DFT results

| Compound | Space group | Case | Method | Result | lab value |
|---|---|---|---|---|---|
| tetragonal TaZrN | P4/nmm, #129 | - | DFT-PBEsol | a-axis lattice constant 3.079 Å; length of lattice vector c 9.158 Å; density 10.95 g/cc; average nearest-neighbour interatomic distance 2.203 Å; shortest nearest-neighbor distance 2.182 Å | - |
| trigonal ordered Cd₀.₅Hg₀.₅Te | P3m1, #156 | substitutional Al on the Hg site (Al_Hg), 1 out of 9 | DFT (LDA) | a-axis lattice constant 4.564 Å; length of lattice vector c 7.388 Å; ⟨d⟩ from the doped site to its 4 NNs 2.643 Å; relative change in volume per atom -0.295 % | - |
| ZrSiC2 | R3m | under +3.6% of biaxial strain in the (0001) plane (on the ordered crystal's own axes) | DFT-PBEsol | a-axis lattice constant 3.402 Å; length of lattice vector c 16.53 Å | - |
| tetragonal ordered Hf₀.₂₅Zr₀.₇₅O₂ | I-42m, #121 | substitutional Y on the Zr site (Y_Zr) (site 2 of 2), 8.33% Y doping | DFT-r2SCAN | a-axis lattice constant 5.104 Å; length of lattice vector c 10.44 Å; ⟨d⟩ from the doped site to its 4 NNs 2.248 Å; relative change in volume per atom 1.016 % | - |
| PdAu2Cu5 | P4/mmm | Mg substituting for Au (next to 8 Cu and 4 Pd), 1 in 8 | DFT-PBE | a-axis lattice constant 3.882 Å; length of lattice vector c 7.391 Å; ⟨d⟩ from the doped site to its 12 NNs 2.708 Å; relative change in volume per atom -0.176 % | - |
| trigonal InAl₂N₃ | P3m1, #156 | substitutional O on the N site (O_N) (site 4 of 6), 1 out of 18 | DFT-PBEsol | a-axis lattice constant 3.231 Å; length of lattice vector c 15.98 Å; ⟨d⟩ from the doped site to its 4 NNs 2.085 Å; relative change in volume per atom -0.151 % | - |
| HfSe2 | P-3m1 | under -0.5% of biaxial strain in the (0001) plane | PBE+D3(BJ) | a-axis lattice constant 3.697 Å; length of lattice vector c 6.089 Å | unstrained HfSe2 (hexagonal, P-3m1): a = 3.75 Å |
| trigonal In₂AlAs₃ | P3m1, #156 | substitutional Ge on the As site (Ge_As) (site 5 of 6), 1 out of 24 | DFT-r2SCAN | a-axis lattice constant 4.207 Å; length of lattice vector c 20.78 Å; ⟨d⟩ from the doped site to its 4 NNs 2.596 Å; relative change in volume per atom -0.015 % | - |
| trigonal ZrNbMo₂S₈ | P3m1, #156 | substitutional In on the Mo site (In_Mo) (site 2 of 2), 1 out of 6 | PBE+D3(BJ) | a-axis lattice constant 3.326 Å; length of lattice vector c 23.85 Å; ⟨d⟩ from the doped site to its 6 NNs 2.652 Å; relative change in volume per atom 2.334 % | - |
| cubic ScNi₂ | Fd-3m, #227 | - | DFT-PBE | a-axis lattice constant 6.913 Å | a = 6.926 Å (C15 Cu2Mg type) |
| trigonal SnSTe | P3m1, #156 | - | r2SCAN+D3(BJ) | a-axis lattice constant 3.886 Å; length of lattice vector c 12.56 Å; density 5.628 g/cc; average nearest-neighbour interatomic distance 2.728 Å; average interlayer distance d 6.281 Å | - |
| 4H-germanium | - | substitutional P atom (P_Ge) (site 1 of 2), 1 out of 32 | DFT-PBE | a-axis lattice constant 4.085 Å; length of lattice vector c 13.28 Å; ⟨d⟩ from the doped site to its 4 NNs 2.476 Å; relative change in volume per atom -0.042 % | - |